DFT results

Calculations on monoclinic bismuth gold sulfide (Bi$_{3}$AuS$_{5}$) (C2/m, no. 12) with r2SCAN+rVV10 yield an average Bader volume of Bi of 23.1 Å^3, an average Bader volume of Au of 24.8 Å^3 and an average Bader volume of S of 26.3 Å^3.

Calculations on monoclinic lanthanum carbide (LaC) (C2/m, no. 12) with r2SCAN+rVV10 yield an average Bader volume of La of 33.7 Å^3 and an average Bader volume of C of 15.9 Å^3.

With r²SCAN, we obtain for orthorhombic nickel indium phosphide (Ni$_{2}$InP) (Pmmn, no. 59) an average Bader volume of Ni of 12.0 Å^3, an average Bader volume of In of 18.9 Å^3 and an average Bader volume of P of 14.8 Å^3.

With r²SCAN, we obtain for K2ThF7 (C2/c) an average Bader volume of K of 18.5 Å^3, an average Bader volume of Th of 16.2 Å^3 and an average Bader volume of F of 14.5 Å^3.

Calculations on monoclinic intermetallic Yb$_{4}$Mn$_{2}$Sn$_{5}$ (C2/m, no. 12) with r²SCAN yield an average Bader volume of Yb of 18.3 Å^3, an average Bader volume of Mn of 17.6 Å^3 and an average Bader volume of Sn of 33.9 Å^3.

With r²SCAN, we obtain for rhombohedral thallium palladium sulfide (TlPd$_{2}$S$_{3}$) (R-3m, no. 166) an average Bader volume of Tl of 29.2 Å^3, an average Bader volume of Pd of 16.0 Å^3 and an average Bader volume of S of 23.6 Å^3.

Calculations on monoclinic C$_{7}$H$_{19}$Cl$_{2}$N$_{3}$OPtS (Cc, no. 9) with r2SCAN+rVV10 yield an average Bader volume of Cl of 31.7 Å^3.

With r²SCAN, we obtain for orthorhombic scandium titanium phosphide (ScTiP) (Pnma, no. 62) an average Bader volume of Sc of 11.5 Å^3, an average Bader volume of Ti of 13.9 Å^3 and an average Bader volume of P of 24.5 Å^3.